{"compound": "zinc-blende SiC", "system": "boron-boron pair (B(Si)–B(Si)), 3C polytype, charge 0, Cs symmetry, atom: the defect's B with the longer distance to its nearest C, with 3 C as neighbours", "method": "r2SCAN", "on-site force constant (stiffest axis, with all other atoms held) [eV/Å²]": 22.5, "on-site force constant (middle axis, with all other atoms held) [eV/Å²]": 22.2, "on-site force constant (softest axis, with all other atoms held) [eV/Å²]": 13.9}
{"compound": "wurtzite AlN", "space_group": "P63mc", "system": "S on N's site next to interstitial N, charge 0, Cs symmetry, atom: the defect's N, with 1 S and 3 Al as neighbours", "method": "r2SCAN", "on-site force constant (stiffest axis, with all other atoms held) [eV/Å²]": 34.5, "on-site force constant (middle axis, with all other atoms held) [eV/Å²]": 31.9, "on-site force constant (softest axis, with all other atoms held) [eV/Å²]": 9.93}